We ran ωB97X-D3(BJ) on gaseous MnCp(CO)2(NCMe)⁺ (doublet, cation of: (acetonitrile)dicarbonyl(cyclopentadienyl)manganese) and found that its min. Mn-C distance (centre to ligand) is 1.885 Å, its maximum centre-to-ligand Mn–C distance is 2.164 Å, its distance between the manganese and nitrogen atoms is 1.981 Å, its C-Mn-C bond angle is 87 °, its carbon–manganese–cyclopentadienyl angle is 122 ° and its ∠C–Mn–N is 95 °.